* Y2SnS in R-3m: HSE06 hybrid DFT mean atomic volume 24.7 A^3/atom
* antiperovskite Co4N, -2% uniaxial strain along [111]: PET-OMat-S (machine-learned potential) mean atomic volume 10.2 A^3/atom
* InBiTa2O8 in P-1, -0.8% biaxial strain in the (001) plane: r2SCAN meta-GGA mean atomic volume 12.6 A^3/atom
* Ga5PAs4 in I-4m2, tetragonal: GGA-PBEsol hole conductivity effective mass (directional harmonic mean) 0.098 mₑ, G_H 45.04 GPa, VRH-averaged elastic modulus E 111.8 GPa, second-order elastic constant C11 140.3 GPa, second-order elastic constant C12 25.05 GPa